Calculated properties

The reaction C8H18O3P* + H2O → OctPO3H2 + OH* at a full inhibitor layer of octylphosphonic acid (bound by OctPO3H2 + OH* → PC8H18O3* + H2O; 4.1 per nm²) on a-SiO$_{2}$ with a surface OH coverage of 4.1 per nm² (1.45 nm² surface unit cell, gas-phase pressure of 10 Pa) was studied in transition-state theory on HSE06-D3(BJ)//r2SCAN+rVV10 (remark: r2SCAN+rVV10 missed its lab check on layers' densities and losses; a higher saddle may lie on the way; no saddle was found; one patch of a glass that a learned potential made; the reference surface relaxed to a lower form; the slab has a lower form), where its log10 of the reaction probability at 250 °C equals -5.6. The reaction SiH3(NSi2H6) → SiH2(NSi2H6)* + H* at a full inhibitor layer of butanethiol (bound by BuSH → C4H9S* + ½ H2; 5.6 per nm²), less one molecule per cell, on bare TiN(100) slab (1.78 nm² surface unit cell, gas-phase pressure of 10 Pa) was studied in transition-state theory on r2SCAN+rVV10 (remark: not checked against measurements; the reference layer relaxed to a lower form; with estimated vibrations), where its log k$_{b}$ (base 10, backward reaction, s⁻¹) at 250 °C equals 2.9 and its log10 of the reaction probability at 250 °C equals -18.6. Within transition-state theory on r2SCAN+rVV10, the reaction [C4H9S]* + TiBr4 → Br* + [C4H9S]TiBr3 at a full inhibitor layer of butanethiol (bound by BuSH → C4H9S* + ½ H2; 6.1 per nm²), less one molecule per cell, on clean (111) surface of copper (1.48 nm² surface unit cell, gas-phase pressure of 10 Pa) (remark: not checked against measurements; from a constrained structure, not a true saddle; the top may be a constrained point on the way into the layer; with estimated vibrations) is found to have an Arrhenius activation energy at 400 °C, relative to the adsorbed state of 1.05 eV, a base-10 logarithm of the Arrhenius A factor for reaction from the adsorbed precursor state in s⁻¹ at 400 °C of 13.1, a decadic logarithm of the rate coefficient in s⁻¹ for reaction out of the adsorbed state at 400 °C of 5.2 and a log10 of the reaction probability at 400 °C of -6.3. Within transition-state theory on rev-vdW-DF2//r2SCAN+rVV10, the reaction Ru(cymene)(chd) → Ru(cymene)* + chd (Ru(cymene)(chd) = (1,3-cyclohexadiene)(p-cymene)ruthenium) on OH-terminated a-MoO$_{3}$ (4.1 OH/nm²) as a model for molybdenum native oxide (1.46 nm² surface unit cell, gas-phase pressure of 10 Pa) (remark: this method missed its lab check on sticking probabilities; a lower path may exist; an upper limit; from a constrained structure, not a true saddle; its electronic state is in doubt; one patch of a glass that a learned potential made; with estimated vibrations) is found to have an Arrhenius activation energy at 250 °C, relative to the adsorbed state of 1.69 eV, a decadic logarithm of the rate coefficient in s⁻¹ for reaction out of the adsorbed state at 250 °C of -3.7 and a log10 of the reaction probability at 250 °C of -8.8. The reaction O-H* + Hf(NMe2)4 → O-Hf(NMe2)3* + HNMe2 (Hf(NMe2)4 = tetrakis(dimethylamido)hafnium) at a full inhibitor layer of butyl(dimethylamino)dimethylsilane (bound by SiMe2(nBu)(NMe2) + H* → SiC6H15* + C2H7N; 2.5 per nm²) on a-HfO$_{2}$ with a surface OH coverage of 6.7 per nm² (1.19 nm² surface unit cell, gas-phase pressure of 10 Pa) was studied in transition-state theory on r2SCAN+rVV10 (remark: not checked against measurements; a surface atom is drawn up, over an unknown barrier; an unconfirmed saddle; one patch of a glass that a learned potential made; the separated products may be too high; with estimated vibrations), where its log10(r$_{net}$ / s⁻¹) per site at 150 °C, competing reactions neglected equals -29.7, its log10(r$_{net}$ / s⁻¹) per site at 250 °C, competing reactions neglected equals -25.0 and its log10(r$_{net}$ / s⁻¹) per site at 350 °C, competing reactions neglected equals -21.9. The reaction [C8H17O3P]H* + RuO4 → [C8H17O3P]ORuO2(OH)* at a full inhibitor layer of octylphosphonic acid (bound by OctPO3H2 → PC8H18O3* + ½ H2; 5.7 per nm²) on clean (0001) surface of ruthenium (1.57 nm² surface unit cell, gas-phase pressure of 10 Pa) was studied in transition-state theory on r2SCAN+rVV10 (remark: not checked against measurements; with estimated vibrations), where its log10(r$_{net}$ / s⁻¹) per site at 150 °C, competing reactions neglected equals -6.1, its log10(r$_{net}$ / s⁻¹) per site at 250 °C, competing reactions neglected equals -5.1 and its log10(r$_{net}$ / s⁻¹) per site at 350 °C, competing reactions neglected equals -4.3. Within transition-state theory on r2SCAN+rVV10, the reaction Hf(NO3)4 → HfN4O12* (with its ring open) at a full inhibitor layer of acetic acid (bound by AcOH → C2H3O2* + ½ H2; 7.4 per nm²) on clean (110) surface of tungsten (1.48 nm² surface unit cell, gas-phase pressure of 10 Pa) (remark: not checked against measurements; from a constrained structure, not a true saddle; its electronic state is in doubt; other bonds change too; the inhibitors move aside, over an unknown barrier; the top may be a constrained point on the way into the layer; with estimated vibrations) is found to have a log k$_{b}$ (base 10, backward reaction, s⁻¹) at 250 °C of -19.4 and a log10 of the reaction probability at 250 °C of -11.6. Bis(ethylcyclopentadienyl)ruthenium adsorbed on β-Si3N4(0001) with 6.0 Si-H and 6.0 NH per nm² (1.50 nm² cell) was studied in transition-state theory on ωB97M-V//r2SCAN+rVV10 (remark: not checked against measurements), where its Arrhenius E$_{des}$ for intact molecular desorption at 250 °C equals 0.78 eV, its log10(k$_{des}$/s⁻¹) for molecular desorption at 150 °C equals 8.0, its log10(k$_{des}$/s⁻¹) for molecular desorption at 250 °C equals 9.9, its log10(k$_{des}$/s⁻¹) for molecular desorption at 350 °C equals 11.0 and its log10(k$_{des}$/s⁻¹) for molecular desorption at 450 °C equals 11.9. Within transition-state theory on HSE06-D3(BJ)//r2SCAN+rVV10, (cyclopentadienyl)tris(dimethylamido)hafnium adsorbed on (2×1)-reconstructed Si$_{0.5}$Ge$_{0.5}$(100) with each dimer atom capped by one H (1.22 nm² surface unit cell, gas-phase pressure of 10 Pa) (remark: not checked against measurements; one random arrangement of the alloy) is found to have a log10(equilibrium coverage) of the molecularly adsorbed species at 250 °C, as a fraction of sites and with reactions neglected of -7.9. MoO2Cl2 adsorbed on a full inhibitor layer of hexanethiol (bound by HexSH → C6H13S* + ½ H2; 5.9 per nm²) on clean (110) surface of molybdenum (lateral cell area: 1.54 nm²) was studied in transition-state theory on optB88-vdW//r2SCAN+rVV10 (remark: not checked against measurements; it binds more strongly between the inhibitors; with estimated vibrations), where its Arrhenius E$_{des}$ for intact molecular desorption at 400 °C equals 0.55 eV, its log10(k$_{des}$/s⁻¹) for molecular desorption at 250 °C equals 11.1, its log10(k$_{des}$/s⁻¹) for molecular desorption at 400 °C equals 12.3 and its log10(k$_{des}$/s⁻¹) for molecular desorption at 550 °C equals 13.0.